[HSE06] orthorhombic Cd2Ga5As5I4 (space group Imm2): computed least direct gap = 0.74 eV